Computed values

Ru₂IrO₆, (0001)-oriented slab, ~8 Å thick ({111} of the parent cubic lattice), outermost O replaced by Se by rVV10 => magnetic moment 0.34 Bohr magnetons per atom
KCeSe₄ (P4/nbm) by EV93 => magnetic moment 0.17 Bohr magnetons per atom
Fe5Co4Ni (P4/m), (101) surface, 10.3 Å film by r2SCAN+rVV10 => magnetic moment 2.32 Bohr magnetons per atom
Ba₂LaRuS₅O (I4mm) by r2SCAN meta-GGA (remark: not the ground state) => magnetic moment 0.29 Bohr magnetons per atom
RuCo₂Al (Fm-3m) by TASK => magnetic moment 1.19 Bohr magnetons per atom
SmTl₃(111) slab (Pm-3m), 5.5 Å thick by r2SCAN meta-GGA => magnetic moment 1.55 Bohr magnetons per atom
FeCo₆Pd(11-20) slab (P3m1), 6.3 Å thick by HSE06 hybrid DFT (remark: doubtful: the run may have ended in a false, metastable or unconverged electronic or spin state) => magnetic moment 1.92 Bohr magnetons per atom
Co3NiCu3 (R3m) by r2SCAN meta-GGA => magnetic moment 0.88 Bohr magnetons per atom
Co₃Pt₄Cu(110) slab (P4/mmm), 5.7 Å thick by r2SCAN meta-GGA => magnetic moment 1.03 Bohr magnetons per atom
Ti₂Ag₃(100) slab (P4/nmm), 10.0 Å thick by DFT (PBEsol) => magnetic moment 0.14 Bohr magnetons per atom
ScCo₂ (P6₃/mmc) by r2SCAN+rVV10 => magnetic moment 0.83 Bohr magnetons per atom
Ir₂CoPt (P4mm) by HSE06 hybrid DFT (remark: doubtful) => magnetic moment 0.47 Bohr magnetons per atom
YScCr₂O₈(100) slab (I-4m2), 3.5 Å thick by HSE06 hybrid DFT => magnetic moment 0.17 Bohr magnetons per atom
Rb2FeH4 (I4/mmm) by r2SCAN+rVV10 => magnetic moment 0.29 Bohr magnetons per atom
V2Pd2AgAu (C2) by DFT (PBEsol) (remark: doubtful) => magnetic moment 0.01 Bohr magnetons per atom
Fe₂Al(100) slab (I4/mmm), 7.2 Å thick by r2SCAN+rVV10 => magnetic moment 1.73 Bohr magnetons per atom
Ta₂WCo₁₂ (I4/m) by DFT (PBEsol) => magnetic moment 0.68 Bohr magnetons per atom
CrPd₄(001) slab (I4/m), 7.7 Å thick by HSEsol (remark: not the ground state) => magnetic moment 0.73 Bohr magnetons per atom
Fe7Ir (I4/mmm), (100) surface, 4.0 Å film by HSE06 hybrid DFT => magnetic moment 2.81 Bohr magnetons per atom
MgMnRhPt, (110)-oriented slab, ~9 Å thick, outermost Mg replaced by Zn by r2SCAN meta-GGA => magnetic moment 1.22 Bohr magnetons per atom
NiBi2O6 (P42/mnm), (001) surface, 14.7 Å film by DFT-LDA => magnetic moment 0.06 Bohr magnetons per atom
ZrMn₆AlIn₄Sn (P-6m2) by r2SCAN meta-GGA => magnetic moment 1.59 Bohr magnetons per atom
CsTbS₂ (R-3m) by HSE06+SOC => magnetic moment 1.48 Bohr magnetons per atom
HfCrS₂Te₂ (P2/m), 2D form, N = 2 layers by rev-vdW-DF2 => magnetic moment 0.41 Bohr magnetons per atom
FeTa₂S₆ (C2/m), 2D form, 1-layer slab by HISS => magnetic moment 0.22 Bohr magnetons per atom
Ni3Cu (P4/mmm), (110) surface, 8.7 Å film by DFT-LDA => magnetic moment 0.42 Bohr magnetons per atom
TiVSn2S8 (P2/m), sheet, 2 layers by DFT-LDA => magnetic moment 0.04 Bohr magnetons per atom
ErCuGe (P6₃mc) by r2SCAN meta-GGA => magnetic moment 0.97 Bohr magnetons per atom
RbErO₂ (R-3m) by HISS => magnetic moment 0.75 Bohr magnetons per atom
MnS₂ (manganese disulfide) (P-3m1) by rVV10+SOC => magnetic moment 0.97 Bohr magnetons per atom
Co₃Si, (100)-oriented slab, ~8 Å thick, outermost Co replaced by Rh by HSE06 hybrid DFT => magnetic moment 0.65 Bohr magnetons per atom
PtNi2Cu3 (R-3m), (0001) surface, 18.8 Å film by DFT (PBEsol) => magnetic moment 0.14 Bohr magnetons per atom